Simulation summary

[r2SCAN] tetragonal Zr4GaP (P4/mcc): mean imaginary part of the interband dielectric function from 800 to 2500 nm = 38
[r2SCAN] triclinic Y2MoO3(SeO3)3 (P-1): energy separation between the two highest valence bands = 0.03 eV
[r2SCAN] monoclinic Y2CrNiSi2C (Cm): DOS(E_F) = 0.44 per eV per atom
[r2SCAN] tetragonal Ti3TaNi2 (P4/mmm): hyperbolic bandwidth = 0.00 eV, mean imaginary part of the interband dielectric function from 800 to 2500 nm = 54
[r2SCAN] orthorhombic Ti2Ga2Al (Cmc21): bare Drude plasma energy = 2.72 eV, lowest bare plasma energy over all polarisations = 2.32 eV, lowest plasmon energy = 16.40 eV, solar absorptivity of the opaque material = 44 %, T_lum (film thickness 10 nm) = 25 %, hyperbolic bandwidth = 0.00 eV
[r2SCAN] KPb (I41/acd): formation energy = -0.37 eV/atom
[r2SCAN] triclinic Na2LuF6 (P1): average net Bader charge per Na atom = 0.91 e, average net Bader charge per Lu atom = 2.37 e, average net Bader charge per F atom = -0.70 e
[r2SCAN] CrTa6C3S6 (C2/m): occupation n_3d per Cr atom = 4.8, normalized first moment of the occupied Cr 3d projected density of states about E_F = -2.97 eV, occupation n_5d per Ta atom = 3.8, occupation n_2p per C atom = 3.4, normalized first moment of the occupied C 2p projected density of states about E_F = -5.25 eV, occupation n_3p per S atom = 4.5
[r²SCAN+rVV10] RbLiScBr5 (C2/c): density-of-states mass of conduction electrons = 4.2 mₑ, N_C (300 K) = 2.2e+20 per cm³, ΔE to next CB = 0.06 eV, valence-band hole effective mass = 4.2 mₑ, effective hole mass for density of states calculations = 5.9 mₑ, VB effective density of states at 300 K = 3.6e+20 per cm³
[r²SCAN+rVV10] Tl2ZrI2Br4 (C2/m): Zr–Br nearest-neighbor distance = 2.62 Å, Zr–I nearest-neighbor distance = 2.88 Å, Tl–Br nearest-neighbor distance = 3.41 Å
[r²SCAN+rVV10] monoclinic Y5SbS5 (C2/m): plasma frequency ω_p = 3.65 eV, root-mean-square Fermi velocity = 6.80 ×10⁵ m/s, ρ_0λ product = 26.0 ×10⁻¹⁶ Ω m², lowest free-carrier plasma energy = 3.08 eV, maximum plasma frequency = 4.08 eV, resistivity scaling figure of merit ρλ for the best axis = 21.3 ×10⁻¹⁶ Ω m²
[r²SCAN+rVV10] GdYZr2Sb2 (I4mm): Bader volume averaged over Gd sites = 20.7 Å³, Bader volume averaged over Y sites = 18.1 Å³, Bader volume averaged over Zr sites = 20.3 Å³, Bader volume averaged over Sb sites = 36.4 Å³
[r2SCAN] orthorhombic Ba2VSe3F2 (Pnma): hole mass along the a-axis = 11 mₑ, c-axis hole effective mass = 16 mₑ, m_h* along b = 49 mₑ
[r2SCAN] tetragonal Tb2Pd2Pb (P4/mbm): DOS(E_F) = 0.52 per eV per atom
[r²SCAN+rVV10] hexagonal Cs6AmS4 (P63mc): energy above the ground-state hull = 22 meV per atom, E_coh = 3.22 eV/atom, D_calc = 4.44 g/cm3, energy of formation including the spin-orbit interaction = -1.432 eV/atom
[HSE06] triclinic C17H17BrN2 (P-1): computed minimum direct band gap = 4.32 eV, bandgap calculated with spin–orbit coupling (SOC) = 4.24 eV